We ran r2SCAN+rVV10 on a surface Hf atom (bonded to 5 O, and to Cl of the adsorbate; 1.7 Å below the adsorbate-free surface's top heavy atom) beside reacted HfCl4 (split into Cl3Hf (on Hf and O) and Cl (on Hf)) on pristine am-HfO2 surface (adsorbed at a surface density of 0.84 × 10¹⁴ per cm²) (remark: one small patch, and a learned potential made the glass; other products may be lower) and found that its shortest bond length Hf-O is 1.95 Å, its longest bond length Hf-O is 2.28 Å and its bond length Hf-Cl (to the adsorbate) is 2.53 Å.